Simulation summary

1. Sr2Cu [I4/mmm], (110) surface plane, 8.0 Å thick film: HISS E_vac − E_F 2.53 eV
2. Pd2InSb [P2_1/c], (100) surface plane, 7.9 Å thick film: LDA E_vac − E_F 4.61 eV